First-principles data

MACE-MPA-0+D3(BJ) (machine-learned potential) predicts that the (010) facet of ScAlN$_{2}$ (space group C2/m) (d$_{slab}$ = 4.5 Å) has a γ$_{surf}$ of 3.1 J m-2.
PET-OMat-S (machine-learned potential) gives the (100) facet of In$_{2}$AlP$_{2}$Sb (space group Imm2) (d$_{slab}$ = 10.5 Å) a γ$_{surf}$ of 0.5 J m-2.
EAM (force field) predicts that the (001) surface of Ni (space group Fm-3m) (3.5 Å film) has a γ$_{surf}$ of 1.9 J m-2. When Ni (Fm-3m) is measured, the mean surface energy is 1.73 J/m².
PET-MAD-S 1.6 (machine-learned potential) predicts that the (11$\bar{2}$0) facet of Ga$_{2}$NAs (space group R3m) (d$_{slab}$ = 3.6 Å) has a γ$_{surf}$ of 0.3 J m-2.
PBE gives the (111) surface of Co (space group Fm-3m) (8.0 Å film) (remark: doubtful: it includes the strain energy of another functional's geometry) a γ$_{surf}$ of 2.1 J m-2. As measured, Co (Fm-3m) has a mean surface energy of 2.282 J/m² (high temperature, near melting point).
LDA predicts that the (010) surface of PtNiGe2 (space group Pmc21) (17.8 Å film) has a γ$_{surf}$ of 2.1 J m-2.
SevenNet-l3i5 (machine-learned potential) gives the (11$\bar{2}$0) facet of MgZn$_{3}$O$_{4}$ (space group P3m1) (d$_{slab}$ = 4.9 Å) a γ$_{surf}$ of 1.0 J m-2.
optB86b-vdW gives the (0001) surface of LiHg3 (space group P63/mmc) (7.1 Å film) (remark: doubtful: it includes the strain energy of another functional's geometry) a γ$_{surf}$ of 0.5 J m-2.
PBE predicts that the (110) surface of VFeSb (space group F-43m) (4.0 Å film) (remark: doubtful: it includes the strain energy of another functional's geometry) has a γ$_{surf}$ of 1.6 J m-2.
PET-OMat-S (machine-learned potential) gives the (010) facet of Si$_{2}$N$_{2}$O (space group Cmc2$_{1}$) (d$_{slab}$ = 8.3 Å) a γ$_{surf}$ of 2.1 J m-2.
PBEsol predicts that the (010) facet of Pt$_{3}$Ge (space group C2/m) (d$_{slab}$ = 7.8 Å) has a γ$_{surf}$ of 2.1 J m-2.
PBE predicts that the (11$\bar{2}$0) facet of SrPbF$_{4}$ (space group R$\bar{3}$m) (d$_{slab}$ = 6.3 Å) has a γ$_{surf}$ of 0.4 J m-2.
PET-OMat-S (machine-learned potential) gives the (001) facet of FeB-type TiSi (space group Pnma) (d$_{slab}$ = 12.4 Å) a γ$_{surf}$ of 2.3 J m-2.
CHGNet 0.3.0+D3(BJ) (machine-learned potential) predicts that the (0001) facet of beta-Si$_{3}$N$_{4}$ (d$_{slab}$ = 4.4 Å) has a γ$_{surf}$ of 2.6 J m-2. When Si3N4 (phase not stated) is measured, the mean surface energy is 1.8 J/m² (powder, clean, not oxidised).
LDA gives the (001) facet of monoclinic HfO$_{2}$ (d$_{slab}$ = 10.3 Å) (remark: doubtful: it includes the strain energy of another functional's geometry) a γ$_{surf}$ of 2.2 J m-2.
MACE-MPA-0 (machine-learned potential) predicts that the (11$\bar{2}$0) facet of TaNbC$_{2}$ (space group R$\bar{3}$m) (d$_{slab}$ = 4.7 Å) has a γ$_{surf}$ of 2.8 J m-2.